Calculated properties

Crystal; Symmetry; Case; Method; Remark; Result
rhombohedral TbNi6Ge4; R-3m; -; r2SCAN meta-GGA; "4f moments left out; the magnetic order is undecided"; net magnetic moment 0.10 μB/atom
double perovskite Ba2NiMoO6; -; temperature: 300, grain: 20; r²SCAN+U; -; "share of the heat-carrying phonons' scattering that is by four-phonon collisions at 300 K by the Boltzmann equation in r2SCAN+U 7.4 %; free path beyond which half of the heat is carried at 300 K by the Boltzmann equation in r2SCAN+U 32.0 nm"